Computed values

We ran HSE06 hybrid DFT on the (100) facet of Al3InSb4 (No. 215) (terminated by In (out of InAl) over 2 Sb, from the bulk band edges) and found that its ionisation energy is 4.7 eV.

We ran r²SCAN+rVV10 with HSE06 band edges on Cd on Sn's site in Ag2CdSnS4 (I-42m) (in the growth that favours it most) and found that its ΔEf(q = +2) with the Fermi energy at the VBM is 2.76 eV, its ΔEf(q = 0) with the Fermi energy at the VBM is 1.99 eV, its ΔEf(q = -1) with the Fermi energy at the VBM is 2.52 eV and its ΔEf(q = -2) with the Fermi energy at the VBM is 3.09 eV.

We ran HSE06 hybrid DFT on a magnesium substitutional on aluminum (Mg_Al) in Al11NO15 (No. 1) (at (0.53, 0.0, 0.48), Wyckoff 1a) and found that its (-/0) CTL above the VBM is 1.63 eV and its (-/0) CTL below the CBM is 4.32 eV.

When B on Si's site in 6H-SiC (P63mc) (site 2b at 1/3 2/3 0.17, in the growth that favours it most) is calculated with r²SCAN with HSE06 band edges (remark: further charges may be stable), the formation energy (EF = Eg/2) is 1.52 eV.

When copper on the gallium site (Cu_Ga) in AsCuGa2Se2 (No. 119) (at the defect's most favorable μ limit) is calculated with r²SCAN with HSE06 band edges (remark: further charges may be stable), the formation energy (EF = Eg/2) is 0.84 eV.

When the (001) facet of Sc4SeTe (No. 11) (terminated by Te over Sc) is calculated with r2SCAN meta-GGA, the work function φ is 3.2 eV.

We ran r²SCAN+rVV10 on Cl3LiZn (No. 36) and found that its exfoliation energy (E_exf) is 12.6 meV/Å^2, its E_exf per atom is 28 meV per atom, its monolayer E_vac − E_VBM is 8.17 eV, its electron affinity of an isolated layer is 2.78 eV and its overall nucleus-to-nucleus thickness of the 2D sheet is 7.46 Å.

We ran r²SCAN+rVV10 with HSE06 band edges on Li on Sr's site in Sr3AlP3 (Cmce) (site 8f at 0 0.17 0.15, in the growth that favours it most) (remark: further charges may be stable) and found that its ΔEf(q = +1) with the Fermi energy at the VBM is 2.46 eV, its ΔEf(q = 0) with the Fermi energy at the VBM is 1.74 eV and its ΔEf(q = -1) with the Fermi energy at the VBM is 2.13 eV.

We ran r2SCAN meta-GGA on a small electron polaron in CuInSe3Zr (No. 63) (remark: no self-trapped carrier was found) and found that its self-trapping energy EST is 0.00 eV.

When a chromium substitutional on lithium (Cr_Li) in BLi3S3 (No. 62) (8d site (0.17, 0.51, 0.6)) is calculated with r²SCAN with HSE06 band edges (remark: further charges may be stable), the PL band width W(300 K) for hole capture by the 0 state is 0.48 eV.

When a tellurium vacancy defect (Vac_Te) in Cd3Mg2S4Te (No. 119) (at the defect's most favorable μ limit) is calculated with r²SCAN+rVV10 with HSE06 band edges, the ΔEf(q = +2) with the Fermi energy at the VBM is 0.28 eV, the ΔEf(q = +1) with the Fermi energy at the VBM is 0.90 eV, the ΔEf(q = 0) with the Fermi energy at the VBM is 1.12 eV, the ΔEf(q = -1) with the Fermi energy at the VBM is 2.19 eV and the ΔEf(q = -2) with the Fermi energy at the VBM is 3.66 eV.

When the (101) surface of YTiGe (I4/mmm) (ending in half a plane of Ti over Y) is calculated with r2SCAN meta-GGA, the shift of the outer Ti atoms toward the vacuum, relative to the slab midplane is -0.20 Å.

We ran HSE06 hybrid DFT on the lithium–magnesium complex (Li_Ga–Mg_Ga) in GaN (remark: the host may rearrange around Li_Ga–Mg_Ga(0)) and found that its total magnetic moment in charge state 0 is 1 μ_B.

We ran r²SCAN+rVV10 on SrNiC (P4/nmm) and found that its exfoliation energy (E_exf) is 82.9 meV/Å^2, its E_exf per atom is 166 meV per atom, its single-layer electronic density of states at the Fermi energy is 0.69 per eV per atom, its work function of the layer is 3.34 eV and its net magnetic moment of the monolayer is 0.64 μB per formula unit.

When the (100) facet of Al6Rh5 (No. 71) (terminated by Al6Rh5 over Al6Rh5) is calculated with r2SCAN meta-GGA, the work function φ is 4.8 eV.

We ran r²SCAN+rVV10 on the (010) surface of MoO3 (Pc) (ending in O over half a plane of O and O) and found that its E_surf is 0.5 J/m^2.

When the (10-10) facet of Ba2CrNbO6 (No. 194) (terminated by half a layer of O over Ba3Nb2O2) is calculated with r²SCAN+U, the shift of the outer O atoms toward the vacuum, relative to the slab midplane is 0.42 Å.

We ran HSE06 hybrid DFT on the magnesium–zirconium complex (Mg_Al–Zr_Al) in AlN and found that its total magnetic moment in charge state +1 is 1 μ_B, its total magnetic moment in charge state 0 is 0 μ_B and its total magnetic moment in charge state -1 is 1 μ_B.

When the hydrogen–hydrogen complex (H_i–H_i) in β-N4Si3 is calculated with r2SCAN meta-GGA, the (0/2+) CTL above the VBM is 0.66 eV and the (2-/0) CTL above the VBM is 4.45 eV.

When the (100) facet of Ba2Hf3O8 (No. 12) (terminated by Ba over 4 O) is calculated with r2SCAN meta-GGA, the average surface stress (fxx + fyy)/2 (positive in tension) is 0.0 N/m.

We ran DD-RSH-CAM on a lithium substitutional on calcium (Li_Ca) in Al2Ca2O5 (No. 69) (remark: further charges may be stable) and found that its (-/0) CTL above the VBM is 1.74 eV and its (-/0) CTL below the CBM is 5.22 eV.

We ran r²SCAN+U on the (001) facet of Mg4O5V (No. 87) (terminated by Mg4O5V over Mg4O5V) and found that its calculated band gap at the surface is 1.24 eV.

When Ba2CoCu2O7Y (No. 47) is calculated with r2SCAN meta-GGA, the heat of formation is -2.1 eV/atom.

When the (10-10) facet of NRe2 (No. 194) (terminated by NRe2 over NRe2) is calculated with r2SCAN meta-GGA, the E_surf is 3.0 J/m^2.

We ran r2SCAN meta-GGA on a dilute Se solute in Mn3Sn2 (Pnma) (remark: it replaces Sn; with a chemical potential of -0.08 eV for the replaced atom) and found that its enthalpy of dissolution of the solute from its elemental form is -0.26 eV.

We ran r2SCAN meta-GGA on a neutral Si vacancy in MgAl2Si2 (P-3m1) (Si-rich) and found that its ΔEf without atomic relaxation is 1.81 eV.

When the scandium–titanium complex (Sc_Hf–Ti_Hf) in HfO4Zr (No. 7) (atomically ordered alloy) is calculated with r2SCAN meta-GGA, the Eb (Sc_Hf⁰ + Ti_Hf⁰ → (Sc_Hf–Ti_Hf)⁰, positive = bound) is 0.12 eV, the Eb (Sc_Hf⁻ + Ti_Hf⁰ → (Sc_Hf–Ti_Hf)⁻, positive = bound) is 0.07 eV, the Eb (Sc_Hf⁻ + Ti_Hf⁻ → (Sc_Hf–Ti_Hf)²⁻, positive = bound) is -0.12 eV and the Eb (Sc_Hf⁻ + Ti_Hf²⁻ → (Sc_Hf–Ti_Hf)³⁻, positive = bound) is -0.24 eV.

We ran HSE06 hybrid DFT on the (112) facet of AgCu2PS4 (No. 121) (terminated by S over AgCu2P, from the bulk band edges) and found that its ionisation energy is 6.5 eV.

When a nitrogen substitutional on sulfur (N_S) in AlCuSSe (No. 24) is calculated with DD-RSH-CAM (remark: further charges may be stable), the (-/0) CTL above the VBM is 1.46 eV and the (-/0) CTL below the CBM is 1.89 eV.

When a neutral Sr vacancy in BaSrTi2O6 (I4mm) (Sr-rich) is calculated with r2SCAN meta-GGA, the formation energy E_f is 9.2 eV.

We ran r²SCAN+rVV10 with HSE06 band edges on a lithium substitutional on cadmium (Li_Cd) in CdSe4Zn3 (No. 115) (at the defect's most favorable μ limit) and found that its ΔEf(q = +1) with the Fermi energy at the VBM is 1.26 eV, its ΔEf(q = 0) with the Fermi energy at the VBM is 0.89 eV and its ΔEf(q = -1) with the Fermi energy at the VBM is 0.99 eV.

We ran r²SCAN+rVV10 with HSE06 band edges on a chromium substitutional on magnesium (Cr_Mg) in HgMgSe2 (No. 115) (remark: further charges may be stable) and found that its ZPL energy for hole capture by the 0 charge state is 0.90 eV, its relaxation energy E_rel (hole capture, initial charge 0) is 0.34 eV, its average vibrational quantum for hole capture by a center of charge 0 is 18 meV, its lower limit of the Huang-Rhys parameter for hole capture at q = 0 is 18.5, its classical nonradiative hole-trapping barrier (defect charge 0 before capture) is 0.23 eV and its luminescence band maximum for radiative capture of a hole by the defect with charge 0 is 0.56 eV.